Simulation summary

crystal; symmetry; case; functional; remark; formation energy E_f [eV]
Zr5TaSi4; No. 83; neutral interstitial Si, vs. pure elements, 30 atoms/cell; r²SCAN; -; 0.60
Nb6RhAu; No. 200; neutral Rh on the Au site, vs. pure elements, 32 atoms/cell; BEEF-vdW; doubtful: it includes the strain energy of another functional's geometry; -0.85
BeCdSe2; P-4m2; neutral Be interstitial, 32-atom cell, from the pure elements; HSE06; doubtful: it includes the strain energy of another functional's geometry; 2.75
TaRh6Pt5; No. 65; neutral Ta on the Pt site (site 2 of 3), vs. pure elements, 36 atoms/cell; MACE-MPA-0 (machine-learned potential); -; -1.07
Zr2RuGa8; No. 123; neutral Ru on the Zr site, vs. pure elements, 44 atoms/cell; PET-MAD-S 1.6 (machine-learned potential); -; 2.79
CdHgZn2Te4; No. 38; neutral Te vacancy defect (next to 1 Cd, 1 Hg and 2 Zn), vs. pure elements, 32 atoms/cell; MS1; doubtful: it includes the strain energy of another functional's geometry; 2.00
Rb2CuBr3; No. 62; neutral interstitial Cu, vs. pure elements, 48 atoms/cell; PBEsol; -; 3.10
La2YIn3Te6; No. 12; neutral interstitial Te, vs. pure elements, 36 atoms/cell; PBEsol; -; 1.07
CdRhF6; No. 148; neutral F vacancy defect, vs. pure elements, 32 atoms/cell; HSE06; doubtful: it includes the strain energy of another functional's geometry; 2.85
Zr2AgIn; No. 123; neutral O in an interstitial position, vs. pure elements, 32 atoms/cell; HSE06; doubtful: it includes the strain energy of another functional's geometry; -3.50
Pt4Ni; No. 87; neutral O in an interstitial position, 30-atom host supercell, Pt-rich regime; PBEsol; -; 2.34
CsLiTeCl6; No. 149; neutral Cl vacancy defect, vs. pure elements, 27 atoms/cell; r²SCAN; -; 1.89
WFe4Zn; No. 216; neutral Fe vacancy defect, vs. pure elements, 24 atoms/cell; r2SCAN+rVV10; -; 1.52
In2AlP2As; Cm; neutral O interstitial, 36-atom cell, from the pure elements; r²SCAN; -; -2.31
WMoSSe2Te; No. 156; neutral Se on the Te site (site 1 of 2), vs. pure elements, 48 atoms/cell; optB88-vdW; doubtful: it includes the strain energy of another functional's geometry; -1.07
InGa4As4Sb; No. 8; neutral As vacancy defect (site 4 of 4), vs. pure elements, 30 atoms/cell; rVV10; doubtful: it includes the strain energy of another functional's geometry; 2.54
Zn2SSe; No. 8; neutral Se on the S site (site 2 of 4), vs. pure elements, 32 atoms/cell; PET-OMAD-S (machine-learned potential); -; 0.30
Na2SnBr4; No. 65; neutral Br vacancy defect (5-fold site), vs. pure elements, 28 atoms/cell; optB86b-vdW; doubtful: it includes the strain energy of another functional's geometry; 3.68
LaCoN3; P-1; neutral Co vacancy, 30-atom cell, from the pure elements; r2SCAN+rVV10; -; 1.01
GaAlPAs; Pmm2; neutral Al-on-P antisite, 32-atom cell, from the pure elements; LDA; doubtful: it includes the strain energy of another functional's geometry; 3.36
ZrVO4F; C2/m; neutral Zr-on-V antisite, 28-atom cell, from the pure elements; HSE06; doubtful: it includes the strain energy of another functional's geometry; 1.04
MgAuIn; No. 189; neutral Mg on the Au site (next to 3 In and 6 Mg), vs. pure elements, 27 atoms/cell; PET-OMat-S (machine-learned potential); -; 1.02
Si5C7; No. 6; neutral C vacancy defect (site 6 of 7), 24-atom host supercell, Si-rich regime; HSE06; doubtful: it includes the strain energy of another functional's geometry; 2.45
Ga3Al4P6Sb; R3m; neutral Sb-on-P antisite (site 4 of 6), 42-atom cell, from the pure elements; HSE06; doubtful: it includes the strain energy of another functional's geometry; 0.88